First-principles data

When Ru substituting for Ti at the coincidence interface of C54 TiSi2(001) with bcc Ta(110) (substituting on the most compressed Ti site, one solute atom per 1.18 nm², matched at 6:15 surface cells, rotated by 10.7°, Ta strained by 1.6% and 0.2%, with a the shortest axis and c the longest) is calculated with r²SCAN (remark: not checked against measurements; an idealized interface, with no sites tried inside the Ta), the energy of the segregated solute minus that of the solute on a substitutional site in bulk TiSi2 is -0.07 eV.

When P substituting for Ti at the coincidence interface of C54 TiSi2(001) with Ru(0001) (one solute atom per 0.79 nm², matched at 1:3 surface cells, rotated by 29.9°, Ru strained by 2% and 1.4%, with a the shortest axis and c the longest) is calculated with r²SCAN (remark: not checked against measurements; an idealized interface, with no sites tried inside the Ru), the impurity segregation energy at the most favourable site with respect to a substitutional lattice site in bulk TiSi2 (negative = exothermic) is -2.03 eV.

When Mn substituting for Si at the coincidence interface of C54 TiSi2(001) with Ta-terminated WC-type TaN(0001) (solute coverage of one atom per 1.38 nm², surface unit cells matched 7:19, relative rotation 4.2°, -1.2% and -1.8% strain on TaN, a < b < c setting) is calculated with RPBE (remark: not checked against measurements; an idealized interface, with no sites tried inside the TaN; may depend strongly on the coverage; the solute relaxes over 1 Å off that site), the impurity segregation energy at the most favourable site with respect to a substitutional lattice site in bulk TiSi2 (negative = exothermic) is -1.71 eV.

We ran r²SCAN on W substituting for Ti at the coherent interface of C54 TiSi2(001) with O-terminated α-quartz SiO2(0001) (substituting for Ti 1.2 Å from the interface plane, one solute atom per 0.59 nm², matched at 1:1 surface cells, rotated by 0.1°, SiO2 strained by -2.9% and -3.4%, with a the shortest axis and c the longest) (remark: not checked against measurements; an idealized interface, with no sites tried inside the SiO2) and found that its energy of the segregated solute minus that of the solute on a substitutional site in bulk TiSi2 is 0.84 eV.

When substitutional Mn on a Si site at the C54 TiSi2(001)/Ti-terminated TiN(111) coincidence interface (in place of Si, 1.3 Å from the interface plane, 1.38 nm² per solute atom, 7:19 surface-cell supercell match, 4.2° in-plane twist, strain of -3.1% and -3.6% applied to TiN, a < b < c) is calculated with r²SCAN (remark: not checked against measurements; an idealized interface, with no sites tried inside the TiN; may depend strongly on the coverage; the host has moments that may be an artifact; the interface was relaxed in a higher electronic state; the solute relaxes over 1 Å off that site), the energy of the segregated solute minus that of the solute on a substitutional site in bulk TiSi2 is -1.28 eV.

We ran r²SCAN on substitutional Co on a Ti site at the C54 TiSi2(001)/Si-terminated 3C-SiC(111) coincidence interface (solute coverage of one atom per 0.59 nm², surface unit cells matched 3:7, relative rotation 10.7°, 1.6% and 1% strain on SiC, a < b < c setting) (remark: not checked against measurements; an idealized interface, with no sites tried inside the SiC) and found that its impurity segregation energy at the most favourable site with respect to a substitutional lattice site in bulk TiSi2 (negative = exothermic) is -1.56 eV.

When Ru on the Ti site at the (113) twin boundary in C54 TiSi2 (Ti-site substitution at a distance of 2.0 Å from the boundary plane, 0.72 nm² per solute atom, lattice parameters ordered a < b < c) is calculated with r²SCAN (remark: not checked against measurements), the energy of the segregated solute minus that of the solute on a substitutional site in bulk TiSi2 is 0.07 eV.